* ZnxCd1−xSe (x = 0.5625)/Hg0.125Zn0.4375Cd0.0625Mg0.375Se interface grown on Zn0.625Cd0.375Se(001): HSE06 with spin–orbit coupling CBO (Hg0.125Zn0.4375Cd0.0625Mg0.375Se relative to Zn0.5625Cd0.4375Se) 0.133 eV, VBO (Zn0.5625Cd0.4375Se relative to Hg0.125Zn0.4375Cd0.0625Mg0.375Se) 0.149 eV, theoretical band gap of Zn0.5625Cd0.4375Se 1.80 eV, theoretical band gap of Hg0.125Zn0.4375Cd0.0625Mg0.375Se 2.08 eV
* Si(110) with a Co2Si overlayer: r2SCAN with HSE06 band edges n-type Schottky barrier height 0.582 eV, p-type Schottky barrier height 0.537 eV
* TiAl(101) in contact with ThO2(111): r2SCAN+rVV10 with HSE06 band edges n-type Schottky barrier height 1.69 eV
* PbO/BiTeI bilayer: r2SCAN+rVV10 interlayer binding energy per unit area 10.1 meV/Å², d_int 3.76 Å, interfacial dipole shift -0.164 eV